Computed values

| Formula | Symmetry | Case | Method | Remark | Result |
|---|---|---|---|---|---|
| CMoNNb | P6₃mc | - | GGA-PBE | - | density of electronic states g(E) within roughly 0.2 eV on either side of the Fermi level 0.276 states/eV per atom |
| C₈Rb | P6/mmm | (101̄0) surface plane, 12.8 Å thick film | LDA | - | density of electronic states g(E) within roughly 0.2 eV on either side of the Fermi level 0.538 states/eV per atom |
| LiNb₂O₅ | Pmmn | (010) surface plane, 18.2 Å thick film | GGA-PBE | - | density of electronic states g(E) within roughly 0.2 eV on either side of the Fermi level 0.163 states/eV per atom |
| theta-NTa | - | (112̄0) surface plane, 4.4 Å thick film | GGA-PBEsol | - | density of electronic states g(E) within roughly 0.2 eV on either side of the Fermi level 0.999 states/eV per atom |
| C₆Ti₅W | C2/m | (100) surface plane, 19.2 Å thick film | GGA-PBE | - | density of electronic states g(E) within roughly 0.2 eV on either side of the Fermi level 0.253 states/eV per atom |
| AgCa | Cmcm | - | LDA | - | density of electronic states g(E) within roughly 0.2 eV on either side of the Fermi level 0.559 states/eV per atom; mean carrier speed at the Fermi energy 5.542 10⁵ m/s |
| In | I4/mmm | (100) surface, 16.8 Å film | GGA-PBEsol | - | density of electronic states g(E) within roughly 0.2 eV on either side of the Fermi level 0.401 states/eV per atom |
| ordered Zr₀.₅Ti₀.₅Si | P2₁/m | (100) surface plane, 15.4 Å thick film | optB86b-vdW | - | density of electronic states g(E) within roughly 0.2 eV on either side of the Fermi level 0.529 states/eV per atom |
| Al₂CuIr | - | (110)-oriented film, around 8 angstroms thick, outermost aluminum swapped out for gallium | GGA-PBEsol | - | density of electronic states g(E) within roughly 0.2 eV on either side of the Fermi level 0.447 states/eV per atom |
| ordered ZrSi₀.₅Ge₀.₅ | Pmn2₁ | (010) surface plane, 21.0 Å thick film | r²SCAN | - | density of electronic states g(E) within roughly 0.2 eV on either side of the Fermi level 0.382 states/eV per atom |
| Ta2AsP | Imm2 | - | GGA-PBEsol | - | density of electronic states g(E) within roughly 0.2 eV on either side of the Fermi level 0.141 states/eV per atom |
| Ge₂NiRu | P2₁ | - | GGA-PBE | doubtful | density of electronic states g(E) within roughly 0.2 eV on either side of the Fermi level 0.193 states/eV per atom |
| AuHf₂ | - | (110)-oriented film, around 9 angstroms thick, outermost gold swapped out for zinc | GGA-PBEsol | - | density of electronic states g(E) within roughly 0.2 eV on either side of the Fermi level 1.341 states/eV per atom |
| LaPd₂Zn | P6₃/mmc | (101̄0) surface plane, 3.8 Å thick film | GGA-PBE | - | density of electronic states g(E) within roughly 0.2 eV on either side of the Fermi level 0.645 states/eV per atom |
| GaAl3 | P21/m | - | r²SCAN | - | density of electronic states g(E) within roughly 0.2 eV on either side of the Fermi level 0.367 states/eV per atom |
| ZrTaC2 | R-3m | (11-20) surface, 6.4 Å film | GGA-PBE | - | density of electronic states g(E) within roughly 0.2 eV on either side of the Fermi level 0.434 states/eV per atom |
| LaRu2P2 | I4/mmm | (101) surface, 11.3 Å film | r²SCAN | - | density of electronic states g(E) within roughly 0.2 eV on either side of the Fermi level 0.623 states/eV per atom |
| Fe₃Mn₂ | Fmmm | (010) surface plane, 5.9 Å thick film | optB88-vdW | doubtful | density of electronic states g(E) within roughly 0.2 eV on either side of the Fermi level 1.464 states/eV per atom; electron spin polarization in an energy window around E_F 9.50 %; highest spin magnetic moment among all atomic sites 2.361 Bohr magnetons |
| PdSe₅Ta₂ | Cmcm | 2D form, 2-layer-thick film | optB88-vdW | - | density of electronic states g(E) within roughly 0.2 eV on either side of the Fermi level 0.190 states/eV per atom |
| Cu3Zn | R-3m | (11-20) surface, 3.8 Å film | LDA | - | density of electronic states g(E) within roughly 0.2 eV on either side of the Fermi level 0.318 states/eV per atom |
| BiIn | P4/nmm | (100) surface plane, 5.0 Å thick film | GGA-PBE | doubtful | density of electronic states g(E) within roughly 0.2 eV on either side of the Fermi level 0.208 states/eV per atom |
| AuCu₃ | - | (111)-oriented film, around 11 angstroms thick, outermost copper swapped out for palladium | r²SCAN | doubtful | density of electronic states g(E) within roughly 0.2 eV on either side of the Fermi level 0.432 states/eV per atom |
| MoSi2 | - | (001) film, about 8 Å thick, with As for the outermost Si | rev-vdW-DF2 | - | density of electronic states g(E) within roughly 0.2 eV on either side of the Fermi level 0.832 states/eV per atom |
| CuO | P4₂/mmc | - | GGA-PBE | - | density of electronic states g(E) within roughly 0.2 eV on either side of the Fermi level 0.566 states/eV per atom; mean carrier speed at the Fermi energy 2.915 10⁵ m/s |
| MoS₄Ta | Pmmn | 2D form, 2-layer-thick film | r2SCAN+rVV10 | - | density of electronic states g(E) within roughly 0.2 eV on either side of the Fermi level 0.372 states/eV per atom |
| fluorite-type H₂La | - | (110) surface plane, 7.9 Å thick film | revPBE+D3(BJ) | - | density of electronic states g(E) within roughly 0.2 eV on either side of the Fermi level 0.302 states/eV per atom |
| MgTi | Pm3̄m | (110) surface plane, 14.1 Å thick film | r²SCAN | - | density of electronic states g(E) within roughly 0.2 eV on either side of the Fermi level 1.463 states/eV per atom |
| NbWO4 | Cm | - | PBE+D3(BJ) | - | density of electronic states g(E) within roughly 0.2 eV on either side of the Fermi level 0.342 states/eV per atom |
| B₂FeNi | Pmn2₁ | (010) surface plane, 15.2 Å thick film | LDA | doubtful | density of electronic states g(E) within roughly 0.2 eV on either side of the Fermi level 0.518 states/eV per atom |
| BaSb₂ | C2/m | (010) surface plane, 5.1 Å thick film | GGA-PBEsol | - | density of electronic states g(E) within roughly 0.2 eV on either side of the Fermi level 0.657 states/eV per atom |
| rock salt NTi | Fm3̄m | (110) surface plane, 8.9 Å thick film | WC | - | density of electronic states g(E) within roughly 0.2 eV on either side of the Fermi level 0.383 states/eV per atom |
| CGeSi₂ | P4̄m2 | (100) surface plane, 15.6 Å thick film | PBE+D3(BJ) | - | density of electronic states g(E) within roughly 0.2 eV on either side of the Fermi level 0.111 states/eV per atom |